Calculated properties

According to PBEsol, CdZn7S6Se2 (P3m1) has an electron effective mass m* of 0.15 mₑ. According to r2SCAN+D3(BJ), SrV2PdSe8 (P-3) has an electron effective mass m* of 0.55 mₑ. According to r2SCAN, BeZnHg4TeSe5 (Cm) (remark: doubtful: the gap is so narrow that the bands may be inverted) has an electron effective mass m* of 0.04 mₑ. At the r2SCAN level, CsBaIrH6 (F-43m) shows an electron effective mass m* of 1.11 mₑ.